Computed values

Crystal & Space group & Case & Functional & Remark & Result \\
\hline
C₈H₁₄O₄ & No. 1 & biaxial ε∥ = +0.5%, (010) plane & r²SCAN+D3(BJ) & doubtful & CBM effective mass 6.52 m0 \\
VCu5 & Cmmm & on the lattice of VNi5 & N12 & - & net magnetization 0.31 μB/atom \\
MgTl2SiTeSe3 & Cm & - & PET-OMat-S (machine-learned potential) & - & volume 30.1 Å3/atom \\
Be₄Mg₂SeTe₅ & No. 8 & 1 GPa & GGA-PBEsol & - & volume 24.1 Å3/atom \\